compound, case, method, work function [eV]
VS2, "sheet, on the lattice of NbS2", PBEsol, 6.0